Calculated properties

## trigonal Hf3ScC2Te2 in P-3m1, ordered, space group P-3m1, 17% unlike pairs
DFT-PBEsol results
density of states within about 0.4 eV of the Fermi level: 0.324 states/eV per atom
energy relative to the P3m1 order: 0.088 meV/atom

## B6Sb in R-3m, on the lattice of B6As
HSE06@PBE results
calculated smallest direct gap: 3.630 eV